Substitutional nitrogen next to the vacancy in diamond-cubic Ge (#227) (at the measured lattice, charge -2, spin 1/2, about Cs symmetry, nucleus: N with 3 Ge at 1.94 to 1.95 Å, part of the defect, 4.18 Å from the atom with the most spin) was studied in DD-PBE0 on HSE06 geometries (remark: probably depends on the cell's size; sensitive to the k-mesh), where its isotropic part of the nitrogen-14 hyperfine tensor equals 0.14 MHz, its ¹⁴N dipolar HFCC A_dip (A∥ = A_iso + 2A_dip) equals 0.22 MHz, its ¹⁴N nuclear quadrupole coupling constant equals -4.48 MHz and its net unpaired spin inside the atomic Voronoi polyhedron equals 0.005 electrons.